DFT results

## monoclinic Ca4GdO10B3 (space group Cm), geometry optimized at the r²SCAN-D4 level
hybrid DFT (HSE06) results
remark: on the structure from r²SCAN+D4, of the electrons alone, at long wavelengths
refractive index: 1.71
birefringence: 0.0359
experiment: size of the birefringence 0.033 (single crystal, at 1064 nm)